gaseous ScCl2(SH)⁺, doublet, cation of: dichloro(sulfanyl)scandium
functional: ωB97X-D3(BJ)
net atomic charge of scandium in the Hirshfeld scheme: 0.84 e
charge on each chlorine atom by Hirshfeld partitioning: -0.12 e
Hirshfeld charge on the SH ligand: 0.40 e
Hirshfeld spin population on the Sc atom: 0.02
per-atom Cl Hirshfeld spin population: 0.02
Hirshfeld spin population on the sulfanyl ligand: 0.94

Σ51 (117)[1-10] symmetric tilt grain boundary in rock-salt MgO
functional: r2SCAN
minimum Mg-Mg distance: 2.69 angstrom
Mg-O distance of closest approach: 1.81 angstrom
minimum O-O distance: 2.75 angstrom

gas-phase reaction SiH3OC(CF3)(CHC(CF3)(O)) → SiHOC(CF3)(CHC(CF3)(O)) + H2
functional: CCSD(T)//PBE0-D3(BJ)
remark: not checked against measurements; a ground state's spin is unsure
enthalpy of reaction at 298 K: 116.4 kJ mol⁻¹

fluorosilicate glass (SiOF) with 7% F (modelled as Si36F8O68), reaction Si-O + H2 → Si-H + H-O of one molecule with one Si-O bond, at one 1.62 Å bond picked for a low transition state, with the attacked Si bonded to 1 F and 3 O, and the leaving O to 2 Si at an angle of 122° to the bond
functional: r2SCAN on r2SCAN+rVV10 geometries
remark: barely checked against measurements; the glass is a bond-switching model; probably about 0.2 eV too low, to judge by coupled cluster on molecules
TS energy (relative to the isolated molecule and bare glass): 2.35 eV
ΔE‡ relative to the molecule's lowest minimum beside the bond: 2.33 eV

amorphous In-Ga-Zn oxide (In:Ga:Zn = 2:1:1), Ga atom (bonded to 4 O; 3.84 Å from the defect) at an O vacancy holding two H (charge +2; as one H on metal and a hydroxyl; the missing O was bonded to 1 In, 1 Ga and 1 Zn; nearest metals Ga at 1.8 Å, Zn at 2.1 Å, In at 2.1 Å, Ga at 3.0 Å and Zn at 3.6 Å)
functional: r2SCAN
remark: such values missed their lab check; a learned potential made the glass; includes a lasting rearrangement of the glass; the sign means little, as η is near 1
⁷¹Ga quadrupole coupling C_Q (eQV_zz/h): -9.2 MHz
quadrupolar asymmetry parameter ηQ: 0.96

C16 Al2Cu, Ag substitutional on Cu (AgCu)
functional: r2SCAN
remark: not checked against measurements
V_rel: 9.0 Å3
strain derivative of the formation energy under tensile biaxial strain in the (001) plane: -64 meV/%
formation energy change per unit tensile strain under [100] uniaxial stress: -20 meV/%

Nb-terminated A15 Nb3Al(110) with a flat, clean surface, cut with its top layer 0.92 Å above the next (Al) layer, primitive surface cell
functional: PBEsol + Boltzmann transport
remark: the same calculation in r2SCAN missed its lab check on pure metals
diffuse scattering fraction 1 - p (0 for specular scattering): 0.566
resistivity increase due to surface scattering times film thickness, per surface, for thick films, averaged over the direction of current flow: 8.28 μΩ cm nm
excess resistivity × film thickness per surface, thick-film limit, for current flow along [001]: 6.64 μΩ cm nm
excess resistivity × film thickness per surface, thick-film limit, for current flow along [1-10]: 9.94 μΩ cm nm
pre-relaxation diffuseness 1 - p of electron scattering (0 if perfectly specular): 0.584
resistivity increase due to surface scattering times film thickness, per surface, for thick films with specularity set to zero: 14.62 μΩ cm nm

bare W(110), reaction [C4H11O3Si]* + Mo(CO)6 → [C4H11O3Si]Mo(CO)5* + CO at a full inhibitor layer of butyltrihydroxysilane (bound by Si(nBu)(OH)3 → SiC4H11O3* + ½ H2; 5.4 per nm²), less one molecule per cell,, 1.48 nm² cell, gas at 10 Pa
functional: transition-state theory on rev-vdW-DF2//r2SCAN+rVV10
remark: not checked against measurements; from a constrained structure, not a true saddle; the reference layer relaxed to a lower form; the separated products may be too high; the top may be a constrained point on the way into the layer; with estimated vibrations
log₁₀ of the net reaction rate per surface site (s⁻¹) at 150 °C, side reactions ignored: -31.9
log₁₀ of the net reaction rate per surface site (s⁻¹) at 250 °C, side reactions ignored: -26.3
log₁₀ of the net reaction rate per surface site (s⁻¹) at 350 °C, side reactions ignored: -22.5

interstitial C inside the layer in free-standing monolayer 2H-MoTe2
functional: rev-vdW-DF2
lowest-energy charge state for a mid-gap Fermi level: 0.00 e

bare α-Al2O3(0001), surface Al atom (bonded to 3 O, and to N of the adsorbate; 0.3 Å above the adsorbate-free surface's top heavy atom) beside intact adsorbed NMe3, coverage 0.73 per nm²
functional: r2SCAN ΔSCF on r2SCAN+rVV10 geometries
remark: its calibration, in a metal, may not carry over
Al 2p3/2 BE (vs. E_vac of the adsorbate-free surface, one-point calibration to experiment): 78.12 eV

gadolinium-doped Hf0.5Zr0.5O2 in the polar Pca2_1 phase, Gd on 6.25% of cation sites with compensating V_O on 1.56% of O sites, 0 GPa, Hf15Zr15Gd2O63 quasirandom supercell, single configuration
functional: r2SCAN+rVV10
remark: not checked against measurements
bulk modulus K (VRH): 211 GPa
Hill-averaged shear modulus: 104 GPa

gas-phase dissociative ionization e⁻ + Hf(NEtMe)4 → Hf(NEtMe)3⁺ (rearranged) + NEtMe + 2 e⁻
functional: B2GP-PLYP-D3(BJ)//ωB97X-D3(BJ)
remark: not checked against measurements
thermochemical threshold at 0 K: 8.95 eV

Si(OSiH3)(OH)2–OSiH3 + H2O (aqueous Si–O cleavage assisted by HF, SiO2 cluster model), 3 additional explicit water molecules, 1 M etchant, associative mechanism
functional: ωB97M-V/SMD//B3LYP-D4
remark: this method missed its lab check
Gibbs free energy of the reactant complex relative to the separated reactants at 25 °C: 21.7 kJ mol⁻¹
ΔG of TS1 for Si-O bond formation at 25 °C with respect to the separate reactants: 62.8 kJ mol⁻¹
ΔG(INT1, adduct) at 25 °C relative to separated reactants: 61.2 kJ mol⁻¹
ΔG(TS2, 3 H transfers) vs. separated reactants at 25 °C: 89.9 kJ mol⁻¹
G_rel of intermediate 2 (adduct, 25 °C, reference: reactants at infinite separation): 87.3 kJ mol⁻¹
Gibbs energy ΔG at 25 °C of the third intermediate (an adduct) referenced to infinitely separated reactants: 87.8 kJ mol⁻¹

amorphous In-Ga-Zn oxide (In:Ga:Zn = 5:1:3), In atom (with a share of the trapped electrons; neighbours O at 2.12, 2.33 and 2.40 Å; H at 2.43 Å; nearest metal In at 2.84 Å; 1.89 Å from the defect) at an O vacancy holding one H (charge -1; as H on metal; the missing O was bonded to 3 In and 1 Zn; nearest metals In at 1.9 Å, Zn at 2.3 Å, In at 2.3 Å, In at 2.5 Å and In at 3.7 Å)
functional: r2SCAN ΔSCF
remark: not checked against measurements; a learned potential made the glass; it may ionize in a larger cell; metals trap two of the electrons, and in HSE06 such forms are almost never as stable as charge +1; without the cell's charged background, about 0.2 eV higher per unit of positive charge
In 3d core-level binding energy shift relative to the In average in the defect-free film: -0.35 eV

a 4-atom Mo cluster on bare ZrN(100), lowest form found, unreacted with the surface
functional: r2SCAN+rVV10
remark: this method missed its lab check
average adatom–adatom binding energy per atom of the cluster, isolated-adatom reference (positive = attractive): 1.47 eV
E_detach (one atom to an isolated adatom): 2.84 eV
formation energy per atom relative to the bulk metal: 1.83 eV
average binding energy per atom of the supported cluster, free-atom reference (positive = bound): 4.16 eV
energy to split into supported clusters of 2 and 2 atoms: 2.68 eV

Si(100) 2×1 with both atoms of every dimer bearing one Cl, etch step Cl2(g) → Cl (held as an anion, near the surface but with no covalent bond to it) + Cl (on the site's own Si and its neighbour Si), with the surface's Si-Si parted (the first reaction of Cl2 near the Si-Si back bond of (*Si)2(*SiCl)SiCl), 1.18 nm² surface cell
functional: HSE06-D3(BJ)//r2SCAN+rVV10 with a ωB97M-V cluster correction
remark: not checked against measurements
energy of adsorption before the reaction step (negative if bound): -0.18 eV
reaction energy relative to the separated reactants: 0.07 eV

low-density amorphous InGaZnO4 (5.24 g/cm³), Ga atom (bonded to 4 O; 3.40 Å from the defect) at an O vacancy (charge 0; the missing O was bonded to 2 In and 2 Zn; nearest metals In at 1.5 Å, Zn at 2.3 Å, In at 2.3 Å, Zn at 3.3 Å and Ga at 3.4 Å)
functional: r2SCAN
remark: such values missed their lab check; a learned potential made the glass
⁷¹Ga quadrupole coupling C_Q (eQV_zz/h): 16.5 MHz
quadrupolar asymmetry parameter ηQ: 0.72

clean (0001) surface of ruthenium, triethylaluminium adsorbed on a full inhibitor layer of (dimethylamino)trimethylsilane (bound by SiMe3(NMe2) → SiC5H14N* + ½ H2; 1.9 per nm²), 1.57 nm² supercell
functional: transition-state theory on rev-vdW-DF2//r2SCAN+rVV10
remark: not checked against measurements; the inhibitors move aside, over an unknown barrier; with estimated vibrations
Arrhenius activation energy Ea,des for desorption of the intact molecule, T = 250 °C: 0.77 eV
log10 of the molecular desorption rate constant in s⁻¹ at 150 °C: 10.7
log10 of the molecular desorption rate constant in s⁻¹ at 250 °C: 12.5

aqueous cleavage of the Si-O bond of Si(OH)2-O in the ring Si(OH)2O(SiH2O)4 (a cluster model of SiO2) by HF with H3O⁺, associative mechanism, 3 additional explicit waters, preformed etchant complex at 1 mol/L
functional: ωB97M-V/SMD//B3LYP-D4
remark: this method missed its lab check
Gibbs free energy of the reactant complex relative to the separated reactants at 25 °C: 23.3 kJ mol⁻¹
relative Gibbs energy of TS1 (Si-F bond forming and H transfer, 25 °C, separated reactants taken as zero): 61.5 kJ mol⁻¹
ΔG(INT1, adduct) at 25 °C relative to separated reactants: 41.4 kJ mol⁻¹
ΔG(separated reactants → TS2) at 25 °C (H transfer): 45.7 kJ mol⁻¹
G_rel of intermediate 2 (adduct, 25 °C, reference: reactants at infinite separation): 19.8 kJ mol⁻¹
G_rel of the 3rd TS (2 H transfers, T = 25 °C, separated reactants as reference): 36.8 kJ mol⁻¹

monoclinic-phase (001) HfO2 on top of a-SiO2, Si atom (bonded to 2 O at 1.62 to 1.76 Å with an angle of 102°; 3.4 Å from the defect's centre; 2.4 Å into the amorphous SiO2 from the interface) at interstitial Hf (charge 0; 1.1 Å into the amorphous SiO2 from the interface) in a stack
functional: PBEsol ΔSCF on HSE06 geometries
remark: atoms' shifts narrowly missed their lab check; one small model of the interface; includes a wider rearrangement of the stack; atoms move off their sites; a final state kept from drawing electrons into an empty level; the frozen core made Si's shifts 12% too large in test molecules
Si 2p binding energy shift relative to the average inside the defect-free amorphous SiO2: -1.36 eV
Si 2p initial-state shift with respect to the average binding energy in the interior of the amorphous SiO2 without the defect: -0.92 eV
core-hole screening part of the silicon 2p XPS peak shift from the mean position inside the defect-free amorphous SiO2 layer: -0.44 eV

GaAs in F-43m, slip by 1/6[11-2] on (111), in the glide set, with 2×10²⁰ free electrons per cm³
functional: r2SCAN
magnitude of the slip displacement vector: 2.314 angstrom

gas-phase dissociation ZrCl3(OMe)⁺ → ZrCl2(OMe)⁺ + Cl
functional: ωB97M-V//ωB97X-D3(BJ)
remark: not checked against measurements
energy of dissociation at 0 K: 1.60 eV

Te + W system (two neutral atoms in free space), CM-frame energies, classical scattering off the repulsive wall of the lowest electronic state found
functional: scalar-relativistic CCSD(T)
remark: not checked against measurements; less sure, as one determinant describes the pair poorly
σMT(E = 100 eV): 5.76 Å²

wurtzite AlN with Sc on 16.7% of the cation sites, (0001) film at 0% biaxial strain, one quasi-random Al40Sc8N48 cell, single domain
functional: PBEsol
remark: not checked against measurements
elastic modulus C11: 330 GPa
elastic modulus C12: 143 GPa
elastic modulus C13: 124 GPa
elastic modulus C33: 260 GPa
elastic modulus C44: 102 GPa